Simulation summary

DFT-PBEsol run on Pt₇Y in Fm-3m, #225, constrained to the ScPt₇ lattice (remark: doubtful) finished: DOS within ~0.2 eV of EF = 0.948 states/eV per atom
vdW-DF-C09 run on MoNb₂Se₂Te₄ in P3m1, #156 finished: DOS within ~0.2 eV of EF = 0.792 states/eV per atom
DFT-PBEsol run on UHg2 in P6/mmm, +2.4% biaxial strain in the (0001) plane finished: DOS within ~0.2 eV of EF = 1.399 states/eV per atom, average Fermi velocity = 2.031 10⁵ m/s, spin polarisation of the electronic states near the Fermi level = 61.31 %, maximum spin magnetic moment on a single atom = 2.614 μ_B, strain energy per atom = 14.03 meV per atom, mean in-plane stress σ∥ (positive = tensile) = 4.136 GPa
DFT-PBEsol run on Bi₂CdO₆ in P-31m, #162 finished: DOS within ~0.2 eV of EF = 0.339 states/eV per atom
vdW-DF-cx run on Ag₂Co₃Cu in C2/m, #12, constrained to the Co₃Pt₂Cu lattice finished: DOS within ~0.2 eV of EF = 0.858 states/eV per atom, spin polarisation of the electronic states near the Fermi level = -61.44 %, maximum spin magnetic moment on a single atom = 1.608 μ_B
MS-B86bl run on rhombohedral LaFeO3 in R-3c finished: DOS within ~0.2 eV of EF = 0.334 states/eV per atom, spin polarisation of the electronic states near the Fermi level = -31.62 %, maximum spin magnetic moment on a single atom = 3.868 μ_B; vs experiment: LaFeO3 (Pnma): ordered moment 4.6 μB (for Fe)
DFT-PBEsol run on Ga₄PbSr₂Zn₃ in P-4m2, #115, under uniaxial strain of +1.6% in the [110] direction finished: DOS within ~0.2 eV of EF = 0.334 states/eV per atom, strain energy per atom = 1.327 meV per atom, σ_uniaxial (tensile > 0) = 1.256 GPa
PBEsol+SOC run on AlIrLu in P-62m, #189 finished: DOS within ~0.2 eV of EF = 0.622 states/eV per atom
AM05 run on La2RuFeSi4 in Amm2 finished: DOS within ~0.2 eV of EF = 0.551 states/eV per atom
DFT-PBEsol run on Mo₂Nb₂Ti₃ in C2/m, #12 finished: DOS within ~0.2 eV of EF = 1.210 states/eV per atom, G_VRH = 36.15 GPa, Young's modulus E in the Hill approximation = 101.2 GPa, ν (Hill average) = 0.400, isotropic aggregate VP = 5.335 km/s, isotropic aggregate VS = 2.178 km/s
DFT-PBEsol run on Co3Cu2Ni in C2/m, on the lattice of Co3Cu2Al (remark: doubtful: the average over energy may be far from the value at the Fermi level itself, and can even change the other way) finished: DOS within ~0.2 eV of EF = 1.076 states/eV per atom
WC run on Cu₇Ni in I4/mmm, #139 finished: DOS within ~0.2 eV of EF = 0.390 states/eV per atom